Computed values

[GGA-PBEsol] LiCuSe [P-6m2]: V/N = 17.5 Å³/atom